Calculated properties

r2SCAN predicts that Th2Ni2Sn in Cmmm has a magnetic moment per atom of 0.0 μB per atom.
r2SCAN predicts that Li4BeN2 in R-3m has a magnetic moment per atom of 0.0 μB per atom.
PBE gives NaP in P21/c a magnetic moment per atom of 0.0 μB per atom.
r2SCAN+D4 predicts that S4O7Cl6 in C2 has a magnetic moment per atom of 0.0 μB per atom.